Simulation summary

When BiCdO₂F [No. 2] is calculated with r²SCAN, the formation energy is -1.7 eV/atom.
When La₂MnFeSi₂ [No. 115] is calculated with r²SCAN, the formation energy is -0.5 eV/atom.
We ran r²SCAN+rVV10 on Ni2O(CN2) [P-6m2] and found that its largest atomic moment is 1.48 μB, its magnetisation is 0.00 T and its lead of parallel spins over the best other order is -155 meV per magnetic atom.
We ran r²SCAN on Na₂Sr₂(O₂)₃ [No. 199] and found that its net magnetic moment is 0.0 μB/atom.